compound & symmetry & case & method & hole effective mass (harmonic mean over directions) [m₀] \\
\hline
CsRbO$_{2}$ & Pmmn & 1 + 1 superlattice & PBEsol & 2.173 \\
Mg$_{4}$S$_{2}$TeSe & R3m & 1 + 1 superlattice & PBEsol & 0.458 \\
MgCdZn$_{2}$O$_{4}$ & Pm & 1 + 1 superlattice & PBEsol & 0.492 \\
Sn4SSeTe2 & No. 6 & - & LDA & 0.176 \\